{"compound": "Ca2AgCu4As3", "space_group": "C222", "system": "Te substituting for As (4-fold site), 1 in 9", "method": "HSE06", "electronic density of states near the Fermi level (within about 0.4 eV) [states/eV per atom]": 0.213}
{"compound": "WTi2SiC4", "space_group": "Pm", "system": "P substituting for C (next to 1 Si, 2 Ti and 1 W), 1 in 16", "method": "SCAN+rVV10", "electronic density of states near the Fermi level (within about 0.4 eV) [states/eV per atom]": 0.324}
{"compound": "Co1 Ni1 Si4", "space_group": "Pmmn", "system": "point defect Al_Co, 1 in 4", "method": "r2SCAN", "electronic density of states near the Fermi level (within about 0.4 eV) [states/eV per atom]": 0.301}
{"compound": "Au2 Pd3 Pt1", "space_group": "P4/mmm", "method": "LDA", "electronic density of states near the Fermi level (within about 0.4 eV) [states/eV per atom]": 1.155}
{"compound": "zirconium monosulfide", "space_group": "P4/nmm", "system": "point defect P_S, 1 in 16", "method": "TM", "electronic density of states near the Fermi level (within about 0.4 eV) [states/eV per atom]": 0.590}
{"compound": "Ti2W2C3", "space_group": "R3m", "system": "neutral W-on-Ti antisite (6-fold site), 28-atom cell", "method": "MS1", "electronic density of states near the Fermi level (within about 0.4 eV) [states/eV per atom]": 0.375}
{"compound": "Al8 Co1 Cu1 Ru6", "space_group": "P4/mmm", "method": "HSE12", "remark": "doubtful", "electronic density of states near the Fermi level (within about 0.4 eV) [states/eV per atom]": 0.276}
{"compound": "Ru3 Ta4 W1", "space_group": "I4/mmm", "method": "HSE06", "electronic density of states near the Fermi level (within about 0.4 eV) [states/eV per atom]": 0.599}
{"compound": "lanthanum aluminum germanide", "space_group": "P63/mmc", "system": "point defect Sr_La (site 1 of 2), 1 in 12", "method": "r2SCAN+SOC", "electronic density of states near the Fermi level (within about 0.4 eV) [states/eV per atom]": 0.344}
{"compound": "Ca1 Cu1 O2", "space_group": "Cmcm", "method": "HSE12s", "electronic density of states near the Fermi level (within about 0.4 eV) [states/eV per atom]": 0.116}
{"compound": "Hf2 In1 N1", "space_group": "R-3m", "method": "PBEsol", "electronic density of states near the Fermi level (within about 0.4 eV) [states/eV per atom]": 0.374}
{"compound": "Sc6InGa", "space_group": "P4/mmm", "system": "Sn substituting for Ga, 1 in 4", "method": "MS1", "electronic density of states near the Fermi level (within about 0.4 eV) [states/eV per atom]": 1.376}
{"compound": "Bi4 Ca2 Ga1", "space_group": "I4/mmm", "system": "point defect Ca_Bi[0], 28-atom cell", "method": "PBEsol", "electronic density of states near the Fermi level (within about 0.4 eV) [states/eV per atom]": 0.408}
{"compound": "Mo1 Ru6 W1", "space_group": "P-3m1", "system": "point defect Mo_Ru[0] (next to 3 Mo, 8 Ru and 1 W), 48-atom cell", "method": "r2SCAN+SOC", "electronic density of states near the Fermi level (within about 0.4 eV) [states/eV per atom]": 0.942}
{"compound": "Ag1 Co2 Cu1", "space_group": "I4/mmm", "method": "r2SCAN", "electronic density of states near the Fermi level (within about 0.4 eV) [states/eV per atom]": 0.582, "spin polarization ratio near the Fermi energy [%]": -54.91, "largest atomic spin magnetic moment [μB]": 1.955}
{"compound": "Mg1 Ni1 P1", "space_group": "P63/mmc", "system": "point defect Se_P, 1 in 8", "method": "r2SCAN", "electronic density of states near the Fermi level (within about 0.4 eV) [states/eV per atom]": 0.434}